DFT results

r²SCAN run on Fe₄Rh₃Ir₉ (P-42m, #111) finished: tensile strain at maximum stress = 12 %, [100] ideal tensile strength = 24.0 GPa
r²SCAN+U run on NiCr2GeO6 (R3) finished: tensile strain at maximum stress = 17 %, σ_ideal (tension ∥ c) = 44.2 GPa